Calculated properties

Formula	Space group	Case	Method	Relaxed d_1,2 (top layer = 1) [Å]	Relaxed d_2,3 (top layer = 1) [Å]	Relaxed d_3,4 (top layer = 1) [Å]
Re (rhenium)	P63/mmc	suspended (0001)-oriented film, 2.9 nm in thickness,, number of atomic layers N = 13	r²SCAN	2.087	2.317	2.171
Pt2Si	I4/mmm	free-standing 1.65 nm thick (101) film, 15 atomic layers, both faces Pt-terminated and cut 0.82 Å above the next Si layer	r²SCAN	0.522	0.920	1.596